Computed values

formula & symmetry & case & theory & result & experiment \\
\hline
Ga3Al3As2PSb3 & P31c & - & PET-OMat-S+D3(BJ) (machine-learned potential) & arithmetic mean of the Voigt and Reuss shear moduli 31.93 GPa; VRH Young's modulus 81.56 GPa; highest Gamma-point phonon wavenumber of the calculated cell 376.4 1/cm; relative energy taking the P31m atomic ordering with 67% unlike-species pairs as zero 1.046 meV atom⁻¹; Poisson's ratio (Hill) 0.277; Vickers hardness H$_V$ from an empirical formula 4.821 GPa & - \\
ScGaN$_2$ & P4/mmm, no. 123 & - & PET-OMat-S (machine-learned potential) & arithmetic mean of the Voigt and Reuss shear moduli 132.0 GPa; VRH Young's modulus 321.7 GPa; C11 404.4 GPa; C12 53.19 GPa; C13 122.7 GPa; C33 310.8 GPa & - \\
hexagonal diamond Si & - & - & PET-MAD-S 1.6 (machine-learned potential) & arithmetic mean of the Voigt and Reuss shear moduli 55.53 GPa; VRH Young's modulus 137.4 GPa; C11 166.7 GPa; C12 53.71 GPa; C13 36.86 GPa; C33 197.3 GPa & Si (Fd-3m): Young's modulus 160 GPa (300 K, nominal value); Si (phase not stated): shear modulus 66.5 GPa (isotropic average) \\
Al3NP2 & P3m1 & on the lattice of Ga3NP2 & PET-MAD-S 1.6 (machine-learned potential) & arithmetic mean of the Voigt and Reuss shear moduli 52.55 GPa; VRH Young's modulus 132.7 GPa; C11 149.8 GPa; C12 57.36 GPa; C13 50.78 GPa; C33 232.6 GPa & - \\
TaNb4N5 & R-3m & - & SevenNet-0 (machine-learned potential) & arithmetic mean of the Voigt and Reuss shear moduli 42.51 GPa; VRH Young's modulus 120.2 GPa; C11 300.3 GPa; C12 190.5 GPa; C13 212.9 GPa; C33 247.6 GPa & - \\
S & P3$_1$21, no. 152 & - & DFT-PBE & arithmetic mean of the Voigt and Reuss shear moduli 8.04 GPa; VRH Young's modulus 20.49 GPa; C11 12.24 GPa; C12 5.67 GPa; C13 9.99 GPa & S (Fddd): Young's modulus 19.5 GPa; S (orthorhombic, Fddd): shear modulus 5.3 GPa (single crystal, 298 K, isotropic aggregate value) \\
InGaAlP$_3$ & Imm2, no. 44 & - & SevenNet-0 (machine-learned potential) & arithmetic mean of the Voigt and Reuss shear moduli 30.18 GPa; VRH Young's modulus 79.49 GPa; energy per atom referenced to form 1 in space group P3m1 -13.46 meV atom⁻¹ & - \\
CoCu$_2$ & P$\bar{3}$m1, no. 164 & - & EAM (force field) & arithmetic mean of the Voigt and Reuss shear moduli 55.89 GPa; VRH Young's modulus 147.1 GPa; C11 236.0 GPa; C12 97.45 GPa; C13 72.26 GPa; C33 244.9 GPa & - \\